Task: estimate the r²SCAN result for Mg3Pd2Ga4 in C2/m.
Answer: unscreened plasma energy of free electrons 5.85 eV, least unscreened plasma energy over polarisations 5.29 eV, lowest plasmon 13.97 eV, plasmonic quality −ε1/ε2 at 633 nm 0.34, sunlight absorbed by an opaque piece 30 % and daylight through a 10 nm film 17 %

Task: estimate the r²SCAN result for CaY in P-3m1.
Answer: unscreened plasma energy of free electrons 1.94 eV, least unscreened plasma energy over polarisations 1.81 eV, lowest plasmon 10.32 eV, plasmonic quality −ε1/ε2 at 633 nm 0.38, sunlight absorbed by an opaque piece 43 % and daylight through a 10 nm film 33 %